First-principles data

1. TiSSe [P6₃mc, No. 186], two-dimensional (2D) nanosheet, 1 monolayer: PBE+D3(BJ) heat of formation -1.03 eV/atom
2. In₇P₂As₅ [R3m, No. 160]: PBEsol heat of formation -0.19 eV/atom
3. LaYRh6B2 [P4/mmm]: SevenNet-l3i5 (machine-learned potential) heat of formation -0.75 eV/atom
4. Hf₂Ga [I4/mcm, No. 140]: PET-OMAD-S (machine-learned potential) heat of formation -0.45 eV/atom
5. MoVTe4 [Pmma], sheet, 1 layer: rev-vdW-DF2 heat of formation -0.16 eV/atom
6. CuPt-type InAlP₂: PET-OMAD-S (machine-learned potential) heat of formation -0.36 eV/atom
7. Cd4Te3S [Pm-3m]: PBEsol heat of formation -0.27 eV/atom
8. alpha-As₂Te₃: PET-MAD-S 1.6 (machine-learned potential) heat of formation -0.01 eV/atom; vs lab value: formation enthalpy = -9 kcal/mol (298 K)
9. GeSi2 [C2/m]: AM05 (remark: doubtful: it includes the strain energy of another functional's geometry) heat of formation 0.02 eV/atom
10. HgMg₅S₄Se₂ [Cm, No. 8]: PET-OMAD-S (machine-learned potential) heat of formation -1.16 eV/atom
11. Sc₂TaNbO₈ [C2, No. 5]: LAK (remark: doubtful: it includes the strain energy of another functional's geometry) heat of formation -3.43 eV/atom
12. C₄AsP₃Te₂, two-dimensional (2D) nanosheet: PBE (remark: doubtful: it includes the strain energy of another functional's geometry) heat of formation 0.74 eV/atom